First-principles data

Within r2SCAN, a single technetium impurity atom in MnFe2Ge3 [Cmmm, No. 65] is found to have a heat of solution of Tc of -0.27 eV, a heat of solution of Tc at saturation of 0.33 eV and a change of volume by one atom of Tc of 6.2 Å³.

Within r2SCAN, a dilute Tc solute in Ti5N2 [C2/c] is found to have a heat of solution of Tc of 0.44 eV, a heat of solution of Tc at saturation of 1.74 eV and a change of volume by one atom of Tc of -3.4 Å³.